First-principles data

Calculations on rhombohedral ordered W0.5Mo0.5 in R-3m, #166 (at p = 6 GPa) with DFT-PBEsol yield an atomic volume of 15.6 Å³/atom.

Calculations on monoclinic CsYAg8 in C2/m, #12 with r2SCAN+SOC (remark: doubtful: it includes the strain energy of another functional's geometry) yield a ΔEf of 0.07 eV/atom.

With DFT-PBEsol, we obtain for Heusler MnCo2Sb in Fm-3m an a of 5.931 Å, a volumetric mass density of 9.379 g/cm3 and an average nearest-neighbor distance of 2.568 Å.

Calculations on orthorhombic PtPd2GaAl2 in Cmmm, #65 with DFT-PBE yield a ΔEf of -0.76 eV/atom.

With DFT-PBE, we obtain for TiSiC2 in R3m (-1.5% biaxial strain in the (0001) plane) a computed band-gap energy of 1.25 eV.

Calculations on trigonal MgCd2Te3 in P3m1, #156 (+1.2% [11-20] uniaxial strain) with DFT-PBEsol yield an a of 4.579 Å, a lattice constant c of 22.32 Å, a volumetric mass density of 5.135 g/cm3, an average nearest-neighbor distance of 2.801 Å, a minimum first-shell distance around Mg of 2.790 Å and a maximum distance from Mg to its first-shell neighbors of 2.796 Å.

With PBE+D3(BJ), we obtain for monoclinic NbPtSe4 in P2/m, #10 (at p = 8 GPa) a DOS within ~0.2 eV of EF of 0.688 states/eV per atom.

Calculations on L12 ScPt3 in Pm-3m, #221 (at the lattice parameters of TiPt3) with DFT-PBE yield a lowest optical-branch frequency at the BZ center (negative for an imaginary mode) of 129.5 cm⁻¹.

Calculations on monoclinic Lu4HfO4Se4 in C2/m, #12 with DFT-r2SCAN (remark: doubtful: it includes the strain energy of another functional's geometry) yield a ΔEf of -3.05 eV/atom.

Calculations on tetragonal La2PbS4 in I-42d, #122 ((110) biaxial strain, ε = -1.6%) with PBE0@PBE yield a computed band-gap energy of 3.90 eV.

With r2SCAN+D3(BJ)-ATM, we obtain for rhombohedral Zr2Nb3N5 in R-3m, #166 (at the lattice parameters of Ti2Nb3N5) a DOS within ~0.2 eV of EF of 0.373 states/eV per atom.

Calculations on rhombohedral VAlS3 in R32, #155 with PBEsol+U yield a net magnetization of 0.40 μB per atom.